Simulation summary

Within r2SCAN meta-GGA, NbMoO5 (space group Amm2) (at 2 GPa) is found to have a D(E) averaged from about 0.2 eV below to about 0.2 eV above EF of 0.142 states/eV per atom, a DOS spin polarization near EF of 56.91 % and a max. atomic spin moment ms of 0.801 μ_B.
Within LDA+SOC, AgF4Pt (space group C2/m) is found to have a D(E) averaged from about 0.2 eV below to about 0.2 eV above EF of 0.815 states/eV per atom.
Pt4FeZn3 (space group I4/mmm) was studied in DFT (PBEsol), where its D(E) averaged from about 0.2 eV below to about 0.2 eV above EF equals 0.511 states/eV per atom, its DOS spin polarization near EF equals -56.71 % and its max. atomic spin moment ms equals 3.106 μ_B.
Ag2CaGe (space group Fm-3m) was studied in SCAN, where its D(E) averaged from about 0.2 eV below to about 0.2 eV above EF equals 0.214 states/eV per atom and its mean Fermi velocity ⟨vF⟩ equals 8.843 10⁵ m/s.
Al4AsNP2 (space group Pmm2) was studied in DFT (PBEsol), where its D(E) averaged from about 0.2 eV below to about 0.2 eV above EF equals 0.039 states/eV per atom.
Within r2SCAN-L, VReSe4 (space group Cm) (at 2 GPa) is found to have a D(E) averaged from about 0.2 eV below to about 0.2 eV above EF of 0.352 states/eV per atom.
Within HSE06 hybrid DFT, Ta4Pt5 (space group I4/mmm) is found to have a D(E) averaged from about 0.2 eV below to about 0.2 eV above EF of 0.688 states/eV per atom.
Ga5LuNi (space group P4/mmm) (+4.5% isotropic strain within the (001) plane) was studied in HSE06 hybrid DFT, where its D(E) averaged from about 0.2 eV below to about 0.2 eV above EF equals 0.343 states/eV per atom, its E_strained − E_unstrained equals 34.89 meV atom⁻¹ and its average in-plane stress (tensile positive) equals 6.668 GPa.
Within DFT (PBEsol), NaBe4Bi3 (space group R-3m) is found to have a D(E) averaged from about 0.2 eV below to about 0.2 eV above EF of 0.147 states/eV per atom.
As measured, Mn4N (Pm-3m) has an ordered moment of 0.9 μB (perovskite type, for Mn, Mn(f) site, antiparallel to Mn(e)). Mn4N (space group Pm-3m) was studied in r2SCAN+SOC, where its D(E) averaged from about 0.2 eV below to about 0.2 eV above EF equals 0.822 states/eV per atom, its max. atomic spin moment ms equals 3.435 μ_B and its max. abs. orbital moment on a single atom equals 0.004 μ_B.
Mg2Ni2Si3 (space group C2/m) (at 4 gigapascals) was studied in GAM, where its D(E) averaged from about 0.2 eV below to about 0.2 eV above EF equals 0.275 states/eV per atom.
CuNi2Zr (space group I4/mmm) was studied in MS0, where its D(E) averaged from about 0.2 eV below to about 0.2 eV above EF equals 0.385 states/eV per atom and its mean Fermi velocity ⟨vF⟩ equals 4.752 10⁵ m/s.
CuPt5Si (space group P4/mmm) (at the lattice parameters of Pt5AgSi) was studied in SG4, where its D(E) averaged from about 0.2 eV below to about 0.2 eV above EF equals 0.829 states/eV per atom, its Voigt–Reuss–Hill shear modulus equals 70.09 GPa, its polycrystalline Young's modulus (Hill) equals 188.1 GPa, its c11 equals 273.9 GPa, its c12 equals 177.5 GPa and its c13 equals 157.4 GPa.
AlNdSi2 (space group P-3m1) (+0.8% isotropic strain within the (0001) plane) was studied in HISS, where its D(E) averaged from about 0.2 eV below to about 0.2 eV above EF equals 0.254 states/eV per atom, its DOS spin polarization near EF equals 0.57 %, its max. atomic spin moment ms equals 3.039 μ_B, its E_strained − E_unstrained equals 1.360 meV atom⁻¹ and its average in-plane stress (tensile positive) equals 1.335 GPa.
CuGa2Ti6 (space group P-62m) (at the lattice parameters of Sc6CuGa2) was studied in DFT (PBEsol), where its D(E) averaged from about 0.2 eV below to about 0.2 eV above EF equals 1.444 states/eV per atom.
Within TM, In2MgS3 (space group P-3m1) (at the lattice parameters of MgY2S3) is found to have a D(E) averaged from about 0.2 eV below to about 0.2 eV above EF of 0.374 states/eV per atom.